Simulation summary

compound, space group, case, functional, result
Al4Fe4Ga4Sc, No. 139, (101) surface plane, r2SCAN, E_surf 1.6 J m⁻²
AlCd2CuS2Se2, No. 8, -, r2SCAN+rVV10, "lattice contribution to the thermal conductivity at room temperature, maximized over direction (Boltzmann equation, r2SCAN functional) 3.65 W/mK"
GaHo3S6, No. 36, -, r2SCAN, bulk modulus 72 GPa
KO5Sr2Ta, No. 71, -, r2SCAN, magnetic moment 0.0 μB/atom